First-principles data

compound	case	theory	remark	result
Ge substituting for one Si atom at a depth of 0.4 Å in Sc-terminated ScSi(010)	axis convention c < a < b	rev-vdW-DF2	run without spin, though it may be magnetic	z(Ge) − z(top atoms of clean surface) -0.25 Å; off-site displacement of Ge 0.15 Å; shortest Ge–Si distance 2.59 Å; shortest Ge–Sc distance 2.74 Å; q<sub>Bader</sub>(Ge) -1.26 e; Δr<sub>max</sub> (host atoms) 0.03 Å
Ge substituting for one Ti atom 1.0 Å beneath the Si-terminated (021) surface of C49-TiSi<sub>2</sub>	axes a < c < b, Ge relaxes off the site	rev-vdW-DF2	the real surface would probably be partly covered by its own adatoms; metastable, as the impurity lies lower away from the site	z(Ge) − z(top atoms of clean surface) 0.79 Å; off-site displacement of Ge 1.84 Å; shortest Ge–Si distance 2.54 Å; q<sub>Bader</sub>(Ge) 0.15 e; Δr<sub>max</sub> (host atoms) 0.25 Å
Ge_Ti defect 2.2 Å below the Ti(0001) surface	-	rev-vdW-DF2	magnetic, but relaxed without spin	z(Ge) − z(top atoms of clean surface) -2.29 Å; off-site displacement of Ge 0.12 Å; shortest Ge–Ti distance 2.73 Å; q<sub>Bader</sub>(Ge) -1.62 e; Δr<sub>max</sub> (host atoms) 0.14 Å
single Ge-for-Ti substitution 0.4 Å under the mixed Si–Ti termination of TiSi(210)	lattice constants b < c < a	rev-vdW-DF2	-	z(Ge) − z(top atoms of clean surface) -0.24 Å; off-site displacement of Ge 0.31 Å; shortest Ge–Si distance 2.53 Å; shortest Ge–Ti distance 2.99 Å; q<sub>Bader</sub>(Ge) -0.05 e; Δr<sub>max</sub> (host atoms) 0.19 Å